## Ga on Hf's site near the interface of amorphous HfO2 on amorphous In3GaZn2O8, 2.0 Å into the amorphous HfO2 from interface 2, at a site bonded to 7 O
HISS results
remark: one site in one model; involves a charge at which the stack's own anions bond to each other; the same calculation in HSE06 missed its lab check
transition level above valence band of amorphous In3GaZn2O8 (+1/-1): 1.85 eV